Within r²SCAN, InGaSn in Fmmm, orthorhombic is found to have an average partial charge on indium by Bader partitioning of 0.16 e, an average partial charge on gallium by Bader partitioning of -0.18 e and an average partial charge on tin by Bader partitioning of 0.03 e.